DFT results

crystal  case  functional  remark  ionisation energy [eV]
ZrS2  2D slab, cell parameters taken from PtS2  DFT-r2SCAN  -  6.48
SnMgO2  2D slab, under an in-plane biaxial strain of -1%  DFT (LDA)  doubtful: it relaxed to a cell whose proportions differ from the given one's by over 8%  5.24